Calculated properties

Within r²SCAN+rVV10, monoclinic Sn3O4 in P21/c is found to have an exfoliation energy per unit area of 25.4 meV/Å², an E_exf per atom of 51 meV atom⁻¹, an ionization potential of the 2D sheet of 5.62 eV and a monolayer electron affinity χ of 2.43 eV.
Within r²SCAN+rVV10, trigonal BeTe in P-3m1 is found to have an exfoliation energy per unit area of 15.9 meV/Å², an E_exf per atom of 54 meV atom⁻¹ and an ionization potential of the 2D sheet of 4.99 eV.
monoclinic Al2Se5 in C2/m was studied in r²SCAN+rVV10, where its exfoliation energy per unit area equals 16.2 meV/Å², its E_exf per atom equals 64 meV atom⁻¹, its exfoliation energy from a more stable stacking equals 16.4 meV/Å² and its ionization potential of the 2D sheet equals 5.71 eV.
monoclinic BiBrCl4 in C2/c was studied in r²SCAN+rVV10, where its exfoliation energy per unit area equals 7.3 meV/Å², its E_exf per atom equals 24 meV atom⁻¹, its exfoliation energy from a more stable stacking equals 10.2 meV/Å² and its ionization potential of the 2D sheet equals 7.57 eV.
Within r²SCAN+rVV10, monoclinic KSnH in P21/m is found to have an exfoliation energy per unit area of 24.4 meV/Å², an E_exf per atom of 100 meV atom⁻¹ and an ionization potential of the 2D sheet of 2.79 eV.
Within r²SCAN+rVV10, monoclinic PuBr3 in C2/m is found to have an exfoliation energy per unit area of 15.3 meV/Å², an E_exf per atom of 72 meV atom⁻¹, an ionization potential of the 2D sheet of 6.01 eV and a monolayer electron affinity χ of 5.36 eV.
Within r²SCAN+rVV10, rhombohedral Tl2GeTeO6 in R3 is found to have an exfoliation energy per unit area of 16.2 meV/Å², an E_exf per atom of 36 meV atom⁻¹ and an ionization potential of the 2D sheet of 5.97 eV.
Within r²SCAN+rVV10, monoclinic RbLiPbS2 in C2/m is found to have an exfoliation energy per unit area of 15.3 meV/Å², an E_exf per atom of 58 meV atom⁻¹ and an ionization potential of the 2D sheet of 4.65 eV.